DFT results

sigma-9 (114)[1-10] symmetric tilt grain boundary in bcc Mo containing Mn, area per solute atom of 0.84 nm² by RPBE (remark: the same calculation in r2SCAN missed its lab check) -> energy change on moving the solute from a substitutional site in bulk Mo to the most stable segregation site -0.82 eV